C in Fd-3m, Fe on C's site | DD-RSH-CAM (remark: this method missed its lab check on levels) | E_ZPL (hole capture, initial charge -1): 3.95 eV | relaxation energy for hole capture in charge state -1: 0.35 eV | mean phonon energy ħω for hole capture at q = -1: 99 meV | lower bound on the Huang–Rhys factor S for hole capture in charge state -1: 3.6 | classical hole capture barrier from the configuration coordinate diagram (initial charge -1): 9.16 eV | vertical emission energy for radiative hole capture by the -1 state: 3.60 eV
elementary step SiH₂Cl₂* + * → SiH₂Cl* + Cl* on Mo(111) | rev-vdW-DF2 (remark: this method missed its lab check; it probably has a faster way to split) | activation barrier relative to the adsorbed reactant: 0.04 eV | apparent activation barrier, referenced to the gas-phase reactant: -1.96 eV
a-SiO₂ (4.1 OH/nm²), reaction OH* + MeSO3H → O3SMe* + H2O (MeSO3H = methanesulfonic acid), 1.45 nm² surface unit cell, gas-phase pressure of 10 Pa | transition-state theory on r2SCAN+rVV10 (remark: this method missed its lab check on sticking probabilities; one patch of a glass that a learned potential made; the slab has a lower form) | log10(net TOF / s⁻¹) at 150 °C, without competing reactions: 3.8 | log10(net TOF / s⁻¹) at 250 °C, without competing reactions: 2.8 | log10(net TOF / s⁻¹) at 350 °C, without competing reactions: 1.9 | log10(net TOF / s⁻¹) at 450 °C, without competing reactions: 1.2
the coincidence interface of Ru(0001) with O-terminated α-quartz SiO2(0001), matched at 13:4 surface cells, rotated by 13.9°, SiO2 strained by -0.9% and -0.9% | DFT (r2SCAN) (remark: not checked against measurements; an idealized interface; the bare oxygen-rich face may have a lower form; its electronic or magnetic state is unsure) | work of cleavage in Ru, interfacial layer retained at the interface: 5.56 J m-2
Au in Fm3̄m, no. 225, (111) intrinsic stacking fault, 3% tensile strain normal to the plane, including the work done against the constant normal stress | PBEsol on r2SCAN geometries (remark: not checked against measurements) | planar fault energy: 15.9 mJ/m²
t-ZrO₂, Ba-for-Zr substitution | DFT (r2SCAN) | net atomic charge of Ba from Bader analysis, defect charge state 0: 1.55 e | net atomic charge of Ba from Bader analysis, defect charge state -2: 1.51 e
gas-phase dissociative electron attachment e⁻ + S(OH)(OEt) → S(OH) + OEt⁻ | r2SCAN-D4//ωB97X-D3(BJ) (remark: not checked against measurements) | reaction threshold energy from thermochemistry at 0 K: 1.03 eV
amorphous Si3N4 with 4.3 NH2 and 4.3 NH per nm², bis(ethylcyclopentadienyl)ruthenium adsorbed on a full inhibitor layer of butanoic acid (bound by nPrCOOH + NH2* → C4H7O2* + NH3; 4.3 per nm²), less one molecule per cell,, 1.16 nm² cell, gas at 10 Pa | transition-state theory on rev-vdW-DF2//r2SCAN+rVV10 (remark: not checked against measurements; one patch of a glass that a learned potential made; the slab has a lower form; with estimated vibrations) | log10 θ_mol,eq (fractional, non-reactive) at 250 °C: -8.6
4H-SiC in P6₃mc, no. 186, O-for-C substitution adjacent to an interstitial O atom, 4H polytype, charge +2, on the C site with 4 Si at 1.88 to 1.90 Å, atom: Si with 2 O at 1.60 to 1.83 Å and 2 C at 1.80 Å, 1.6 Å from the defect | r2SCAN ΔSCF (remark: such values missed their lab check; the frozen core may make Si's shifts 10 to 20% too large) | Si 2p core-level shift relative to the same site in the perfect crystal: 2.15 eV | Si 2p BE shift referenced to the mean over Si sites in the pristine host: 2.16 eV | initial-state component of the silicon 2p XPS chemical shift, referenced to the same crystallographic site in the defect-free host: 1.85 eV | core-hole screening component of the silicon 2p XPS chemical shift vs. the same crystallographic site in the defect-free crystal: 0.30 eV
N-doped Σ9 (114)[11̄0] symmetric tilt grain boundary of fcc Ir, one impurity atom per 1.25 nm² | DFT (r2SCAN) (remark: only its sign was checked against measurements; the parted cell's thin grains changed as it relaxed) | change in Griffith work of interfacial separation per solute atom (Rice-Wang, negative if embrittling), solute at the energetically preferred site on either fracture surface: -1.87 eV | work of separation with solute minus that without, per area (solute at the most stable site of either fracture surface): -0.24 J m-2
wurtzite AlN with a proton bonded to N at its 180° (213̄0) domain wall, IDB* inversion domain boundary, kinks every 2½ unit cells, wall step by motion of these kinks, defect charge +1, 1 defect per 82 Å² of wall | r2SCAN+rVV10 | shortest bond length of H at its most favourable position at the domain wall: 1.02 angstrom | Bader charge of H at its most stable site at the domain wall: 0.28 e | shortest H bond length in the preferred domain: 1.01 angstrom | Bader charge on H in the energetically favored domain: 0.24 e
gaseous Mn, name: manganese atom | ωB97M-V//ωB97X-D3(BJ) (remark: not checked against measurements) | adiabatic ionization potential: 7.56 eV